Co4Pd5 (I4/mmm) by SevenNet-0 (machine-learned potential) -> C44 90.67 GPa, Hill-averaged Poisson ratio 0.343, vL (polycrystal) 4.707 km/s, isotropic aggregate VS 2.303 km/s, θD^el 321.3 K
CaSc2In4 (I4/mmm) by r²SCAN+rVV10 -> formation energy per atom -0.54 eV per atom